Simulation summary

With r2SCAN+rVV10 with HSE06 band edges, we obtain for a NiSb(0001) contact to Y3GaO6(110) (remark: this method failed a lab check: a barrier's change between two metals on one substrate) a Schottky barrier height for electrons of 1.80 eV and a Schottky barrier height for holes of 3.63 eV.